DFT results

Calculations on a (110) slab of TaZn8 (I4/mmm) (t_film = 11.6 Å) with r²SCAN+rVV10+SOC yield a work function Φ of 4.36 eV.

With SOGGA, we obtain for a (001) slab of Ba2PbF6 (Immm) (t_film = 12.8 Å) an IP of 5.20 eV.

Calculations on Ca2Rh2Zn (C2/c) with MACE-MPA-0 (machine-learned potential) yield a mean atomic volume of 21.1 Å^3/atom.

With DFT-r2SCAN, we obtain for the (100) surface of Sc4Ru3Co (I4/mmm) (6.7 Å film) a work function Φ of 4.09 eV.

With DFT-HSE06, we obtain for a (100) slab of RbNaO (P4/nmm) (t_film = 8.1 Å) an E_vac − E_CBM of 0.96 eV.

Calculations on a neutral Ga vacancy in InGaAl2P4 (R3m) (32-atom cell) with DFT (LDA) (remark: doubtful) yield a net spin magnetisation per cell of 0.222 μ_B and a largest atomic spin magnetic moment of 0.043 μ_B.

Calculations on a (100) slab of SrNi4In2 (I4/mcm) (t_film = 7.8 Å) with DFT-HSE06 (remark: doubtful: it includes the strain energy of another functional's geometry) yield a surface energy σ of 1.14 J/m2.

With DFT-r2SCAN, we obtain for SrCa2NSb (P4/mmm) a mean atomic volume of 24.5 Å^3/atom.